Calculated properties

amorphous Si3N4 with 4.3×10¹⁴ cm⁻² NH2 and 4.3×10¹⁴ cm⁻² NH, reaction AlH3(NMe3) → AlH3* + NMe3 (AlH3(NMe3) = trihydrido(trimethylamine)aluminium), 1.16 nm² cell, gas at 10 Pa by transition-state theory on rev-vdW-DF2//r²SCAN+rVV10 (remark: this method missed its lab check on sticking probabilities; its edge-sharing tetrahedra may be unusually reactive; one patch of a glass that a learned potential made; the saddle may be that of another motion; the slab has a lower form) → Arrhenius Ea of the reaction from the adsorbed state at 250 °C 0.36 eV, log10 of the surface reaction rate constant relative to the adsorbed state, k in s⁻¹, T = 250 °C 10.3, log10 of the back-reaction rate constant in s⁻¹ at 250 °C 10.5, log10 of the reaction probability per surface collision at 250 °C 0.0
a-Al2O3 slab with 7.2 surface OH per nm², reaction O-H* + MoO2Br2 → O-MoO2Br* + HBr at a full inhibitor layer of acetylacetone (enol) (bound by Hacac + OH* → C5H7O2* + H2O; 3.6 per nm²), less one molecule per cell,, 1.11 nm² cell, gas at 10 Pa by transition-state theory on HSE06-D3(BJ)//r²SCAN+rVV10 (remark: not checked against measurements; an unconfirmed saddle; one patch of a glass that a learned potential made; the slab has a lower form; with estimated vibrations) → Arrhenius Ea of the reaction from the adsorbed state at 400 °C 0.50 eV, log10 of the surface reaction rate constant relative to the adsorbed state, k in s⁻¹, T = 400 °C 9.4, log10 of the back-reaction rate constant in s⁻¹ at 400 °C 11.9, log10 of the reaction probability per surface collision at 400 °C -0.1
a-SiO2 slab with 4.1 surface OH per nm², reaction O-H* + HfCp(OMe)3 → O-Hf(C5H5)(OMe)2* + MeOH (HfCp(OMe)3 = (cyclopentadienyl)trimethoxohafnium) at a full inhibitor layer of (dimethylamino)trimethylsilane (bound by SiMe3(NMe2) + H* → SiC3H9* + C2H7N; 2.8 per nm²), less one molecule per cell,, 1.45 nm² cell, gas at 10 Pa by transition-state theory on rev-vdW-DF2//r²SCAN+rVV10 (remark: not checked against measurements; one patch of a glass that a learned potential made; the slab has a lower form; with estimated vibrations) → Arrhenius Ea of the reaction from the adsorbed state at 250 °C 0.10 eV, log10 of the surface reaction rate constant relative to the adsorbed state, k in s⁻¹, T = 250 °C 8.4, log10 of the back-reaction rate constant in s⁻¹ at 250 °C 8.4, Ea,des of the gaseous product at 250 °C (Arrhenius) 0.43 eV, log10 of the desorption rate constant of the gaseous product in s⁻¹ at 250 °C 12.8, log10 of the reaction probability per surface collision at 250 °C -5.3
clean Ru(0001), reaction CH3O3S* + H2 → MeSO3H + H* at a full inhibitor layer of methanesulfonic acid (bound by MeSO3H → CH3SO3* + ½ H2; 5.7 per nm²), 1.57 nm² cell, gas at 10 Pa by transition-state theory on rev-vdW-DF2//r²SCAN+rVV10 (remark: r2SCAN+rVV10 missed its lab check on layers' densities and losses; a higher saddle may lie on the way; the reference surface relaxed to a lower form) → Arrhenius Ea of the reaction from the adsorbed state at 250 °C 1.35 eV, log10 of the surface reaction rate constant relative to the adsorbed state, k in s⁻¹, T = 250 °C -0.1, log10 of the back-reaction rate constant in s⁻¹ at 250 °C 12.7, log10 of the reaction probability per surface collision at 250 °C -12.7
clean (100)-oriented TiN surface, reaction Mo(PhEt)2 → C16H19Mo* + H* (by C-H scission, on the surface's metal atoms; Mo(PhEt)2 = bis(ethylbenzene)molybdenum) at a full inhibitor layer of pyridine (bound by pyridine → C5H4N* + ½ H2; 4.5 per nm²), 1.78 nm² cell, gas at 10 Pa by transition-state theory on rev-vdW-DF2//r²SCAN+rVV10 (remark: not checked against measurements; its electronic state is in doubt; other bonds change too; the inhibitors move aside, over an unknown barrier; with estimated vibrations) → Arrhenius Ea of the reaction from the adsorbed state at 250 °C 2.49 eV, log10 of the surface reaction rate constant relative to the adsorbed state, k in s⁻¹, T = 250 °C -11.2, log10 of the back-reaction rate constant in s⁻¹ at 250 °C -3.1
clean W(110), reaction [C4H3N]H* + HfCl4 → [C4H3N]HfCl3* + HCl at a full inhibitor layer of pyrrole (bound by pyrrole → C4H4N* + ½ H2; 4.7 per nm²), 1.48 nm² cell, gas at 10 Pa by transition-state theory on optB88-vdW//r²SCAN+rVV10 (remark: not checked against measurements; with estimated vibrations) → Arrhenius Ea of the reaction from the adsorbed state at 250 °C 1.40 eV, log10 of the surface reaction rate constant relative to the adsorbed state, k in s⁻¹, T = 250 °C -2.2, log10 of the reaction probability per surface collision at 250 °C -12.5
clean Cu(111), reaction SiH3(NiPr2) → C6H16NSi* + H* (by C-H scission; SiH3(NiPr2) = (diisopropylamino)silane) at a full inhibitor layer of aniline (bound by aniline → C6H6N* + ½ H2; 5.4 per nm²), 1.48 nm² cell, gas at 10 Pa by transition-state theory on rev-vdW-DF2//r²SCAN+rVV10 (remark: not checked against measurements; a surface atom is drawn up, over an unknown barrier; from a constrained structure, not a true saddle; with estimated vibrations) → Arrhenius Ea of the reaction from the adsorbed state at 250 °C 3.15 eV, log10 of the surface reaction rate constant relative to the adsorbed state, k in s⁻¹, T = 250 °C -18.0, log10 of the reaction probability per surface collision at 250 °C -32.9
a-HfO2 slab with 6.7 surface OH per nm², reaction O-H* + HfCl4 → O-HfCl3* + HCl at a full inhibitor layer of 3-hexyne (bound by hexyne + H* → C6H11*; 2.5 per nm²), less one molecule per cell,, 1.19 nm² cell, gas at 10 Pa by transition-state theory on rev-vdW-DF2//r²SCAN+rVV10 (remark: not checked against measurements; one patch of a glass that a learned potential made; with estimated vibrations) → Arrhenius Ea of the reaction from the adsorbed state at 250 °C 0.35 eV, log10 of the surface reaction rate constant relative to the adsorbed state, k in s⁻¹, T = 250 °C 9.7, log10 of the back-reaction rate constant in s⁻¹ at 250 °C 7.4, Ea,des of the gaseous product at 250 °C (Arrhenius) 0.40 eV, log10 of the desorption rate constant of the gaseous product in s⁻¹ at 250 °C 10.4, log10 of the reaction probability per surface collision at 250 °C 0.0